First-principles data

SnGeSeTe (R3m) (-2% biaxial strain in the (10-10) plane) was studied in mBJ, where its calculated band gap equals 0.3 eV.
Within r2SCAN, Mg3Sc2Co2 intermetallic (C2/m) is found to have a density of states within about 0.2 eV of the Fermi level of 0.607 states/eV per atom.
Within PBEsol, chromium arsenide (I4_1md) (with the lattice vectors of VAs) (remark: doubtful: two programs disagree under PBEsol) is found to have a refractive index at 589 nm of 3.187 and an extinction coefficient at 589 nm of 2.261.
Within r2SCAN, Cu6Pb intermetallic (R-3m) is found to have a density of 10.04 g/cm³, a mean distance to the nearest neighbour of 2.461 Å, a lattice constant a of 4.109 Å, a lattice constant c of 19.97 Å and a mean distance from the Pb site to its 8 nearest neighbours of 2.781 Å.
Within MS1, Sr2Pd3ZnGe4 (strontium palladium zinc germanide) (P-4m2) is found to have a density of states within about 0.2 eV of the Fermi level of 0.421 states/eV per atom.
Within PBEsol, MgZrSe2 (magnesium zirconium selenide) (P6_3/mmc) (remark: without LO-TO splitting) is found to have a highest zone-center phonon frequency of 338 cm⁻¹.
MnFe2Pt2Co5 intermetallic (P4/mmm) was studied in PBEsol, where its net magnetic moment equals 1.6 μB per atom.
HfTiSn2S8 (hafnium titanium tin sulfide) (P3m1) was studied in rev-vdW-DF2, where its volume equals 22 Å³ per atom.
Ti2SiGe (Pmmm) was studied in rev-vdW-DF2, where its volume equals 15 Å³ per atom.
tetragonal potassium manganese fluoride (I4/mcm) (under uniaxial strain of +3% in the [001] direction, other dimensions fixed) was studied in r2SCAN (remark: not the ground state), where its net magnetic moment equals 1.0 μB per atom.
Ba2UMnS6 (Fm-3m) (+1.5% uniaxial strain along [110]) was studied in HISS, where its net magnetic moment equals 0.5 μB per atom.
Within PET-OMat-S (machine-learned potential), Ta3Mo4 (R3m) is found to have a formation energy of -0.1 eV per atom.